We ran PBE on a (001) slab of B1 lithium chloride (d_slab = 7.7 Å) and found that its average distance from each atom to its closest neighbor is 2.516 Å, its separation of the film's two opposite outermost atomic planes is 5.246 Å and its minimum nearest-neighbour distance is 2.458 Å.